| compound | case | theory | remark | E_f(E_F,electrode) relative to molecular O2 [eV] |
|---|---|---|---|---|
| O_i in an m-HfO2(001) stack with TiN(111) electrodes on both sides | 3.5 angstrom beneath interface no. 1 within the electrode, 6.3×10¹³ per square centimetre | DFT-HSE06 | one site in one model; the defect moves or rebonds away from this site; only metastable here; far spins add noise; not checked against measurements | 0.18 |